Simulation summary

KAu₃Te₂ (potassium gold telluride) (No. 164); r²SCAN+rVV10; ΔEf: -0.32 eV per atom
La₂Co₂S₅ (lanthanum cobalt sulfide) (No. 12); r²SCAN+rVV10; ΔEf: -1.46 eV per atom
La₂Cr₂B₃ (lanthanum chromium boride) (No. 12); r²SCAN; ΔEf: -0.26 eV per atom
Mn₂FeCo intermetallic (No. 123); r²SCAN; ΔEf: 0.00 eV per atom
FeScAlCrTe₆ (No. 11); r²SCAN+rVV10; ΔEf: -0.59 eV per atom
Lu₂AlWN₅ (lutetium aluminum tungsten nitride) (No. 12), no spin; r²SCAN; ΔEf: -1.30 eV per atom
Co2RhSb3 (Immm); r²SCAN+rVV10; ΔEf: -0.02 eV per atom
SrTa₂S₆ (strontium tantalum sulfide) (No. 14), no spin; r²SCAN; ΔEf: -1.40 eV per atom
AlSi2C2N (Cmc21); r²SCAN+rVV10; ΔEf: -0.73 eV per atom
SrCaCo4P4 (P4/mmm); r²SCAN; ΔEf: -0.85 eV per atom
AlCr₂Te₄ (aluminum chromium telluride) (No. 164); r²SCAN; ΔEf: -0.47 eV per atom
In₂RuO₅ (indium ruthenium oxide) (No. 62); r²SCAN; ΔEf: -1.36 eV per atom